Simulation summary

CrZrS2 (P-3m1)
functional: DFT (r2SCAN)
remark: the magnetic order is undecided
magnetic moment per atom: 1.00 μB per atom